First-principles data

With PET-OMat-S (machine-learned potential), we obtain for Cr2ZnN in P63/mmc (remark: doubtful: it relaxed to a cell whose proportions differ from the given one's by over 8%) a frequency of the lowest Γ-point optical mode (negative values denote imaginary frequencies) of 78.99 cm-1. With GGA-PBEsol, we obtain for YSc2GaC in P4/mmm, no. 123 a frequency of the lowest Γ-point optical mode (negative values denote imaginary frequencies) of 89.05 cm-1. With optB88-vdW, we obtain for YHBrI in P-3m1 a frequency of the lowest Γ-point optical mode (negative values denote imaginary frequencies) of 22.40 cm-1. Calculations on HfCo4Ge3 in I4/mmm, no. 139 with HSEsol (remark: doubtful: it relaxed to a cell whose proportions differ from the given one's by over 8%) yield a frequency of the lowest Γ-point optical mode (negative values denote imaginary frequencies) of 94.89 cm-1. With PET-OMat-S (machine-learned potential), we obtain for Ca2RuRhO6 in C2/m a frequency of the lowest Γ-point optical mode (negative values denote imaginary frequencies) of 110.5 cm-1. With rVV10, we obtain for C12H16Cl4N2O6Pt in P-1, no. 2 (at p = 4 GPa) a frequency of the lowest Γ-point optical mode (negative values denote imaginary frequencies) of 56.21 cm-1. With GGA-PBEsol, we obtain for Sc2TaC2 in C2/c, no. 15 a frequency of the lowest Γ-point optical mode (negative values denote imaginary frequencies) of 142.4 cm-1. Calculations on Ga4SbBi3 in R3m with PET-MAD-S 1.6 (machine-learned potential) yield a frequency of the lowest Γ-point optical mode (negative values denote imaginary frequencies) of 29.52 cm-1. With PET-OMat-S (machine-learned potential), we obtain for Pt6Ni5Si in Cmmm, no. 65 a frequency of the lowest Γ-point optical mode (negative values denote imaginary frequencies) of 67.14 cm-1. With HSE, we obtain for PbSi8C in R3m a frequency of the lowest Γ-point optical mode (negative values denote imaginary frequencies) of 44.77 cm-1. With GGA-PBEsol, we obtain for VAu2 in Immm (remark: not the ground state) a frequency of the lowest Γ-point optical mode (negative values denote imaginary frequencies) of 117.3 cm-1. Calculations on AgLaPt2Al2 in P-3m1 with HSE yield a frequency of the lowest Γ-point optical mode (negative values denote imaginary frequencies) of 78.22 cm-1. Calculations on Ga2Si2S5O in Cm, no. 8 with GGA-PBEsol yield a frequency of the lowest Γ-point optical mode (negative values denote imaginary frequencies) of 67.20 cm-1. With HSE, we obtain for Ti2VAu in Ama2, no. 40 a frequency of the lowest Γ-point optical mode (negative values denote imaginary frequencies) of 107.5 cm-1. With SevenNet-l3i5 (machine-learned potential), we obtain for AgCuF6 in R-3, no. 148 a frequency of the lowest Γ-point optical mode (negative values denote imaginary frequencies) of 36.19 cm-1. With PET-OMAD-S (machine-learned potential), we obtain for Sc3Pd2Sn4 in P-6 a frequency of the lowest Γ-point optical mode (negative values denote imaginary frequencies) of 59.92 cm-1.